Computed values

Task: estimate the PET-OMat-S (machine-learned potential) result for CoPt2Ni3 in C2/m.
Answer: lowest zone-centre optic mode frequency (negative when imaginary) 77.58 cm^-1

Q: What does PBEsol give for Mg3P2(11-20) surface in P-3m1 (10.3 Å thick)?
A: The mean nearest-neighbour distance is 2.553 Å, the film thickness (nucleus to nucleus) is 8.478 Å and the minimum distance between any two atoms is 2.499 Å.

Task: estimate the PBEsol result for a tin atom occupying an aluminum lattice site in RuCuAl2 in P4/mmm (substituted fraction x = 1/16).
Answer: substitution energy E_sub 1.30 eV

Task: estimate the rev-vdW-DF2 result for the (001) surface of ε-FeSi in P213 (4.5 Å film) (remark: doubtful).
Answer: IP 4.87 eV